First-principles data

Within HSE06 hybrid DFT, neutral V_Al (next to 4 As) in orthorhombic Al6As5Sb (space group C222, No. 21) (24-atom cell) is found to have a calculated widest gap near the Fermi level of 1.201 eV and a calculated gap between filled and empty levels of 0.000 eV.
Within vdW-DF-cx, neutral V_Se in cubic Y4Se3S (space group Pm-3m, No. 221) (32-atom cell, from the pure elements) (remark: doubtful: it includes the strain energy of another functional's geometry) is found to have a formation energy of 4.05 eV.
Neutral V_Fe in hexagonal Ta2RuFe3 (space group P6_3/mmc, No. 194) (36-atom cell) was studied in DFT (PBEsol) (remark: doubtful), where its density of states within about 0.4 eV of the Fermi level equals 1.172 states/eV per atom, its spin polarisation near the Fermi level equals -3.82 %, its net spin moment of the cell equals 7.297 μB and its largest spin moment on one atom equals 1.175 μB.
Within DFT (PBEsol), a (100)-oriented slab of LaPdGaAl2 (about 9 Å thick ({100} on the underlying tetragonal axes)) is found to have a work function of 3.92 eV.